DFT results

r2SCAN predicts that EuPdBi in P63mc has a max. atomic moment of 6.74 Bohr magnetons, a μ0M of 0.00 T, an unsigned degree of spin polarisation at EF of 0.0 % and an E(lowest non-FM order) − E(FM) of -20 meV per magnetic atom.